Computed values

HSEsol run on Al1 Ga1 Se1 Te1, 2D form (remark: doubtful: it includes the strain energy of another functional's geometry) finished: alloy formation energy referenced to the corresponding Al2TeSe and Ga2TeSe sheets = -2.150 meV/atom